Simulation summary

With GGA-PBEsol, we obtain for monoclinic Ir7NiSnGe3 (Cm) a ΔEf of -0.1 eV atom⁻¹.
Calculations on LaY3Co2In2 (Cm) with GGA-PBEsol yield a ΔEf of -0.3 eV atom⁻¹.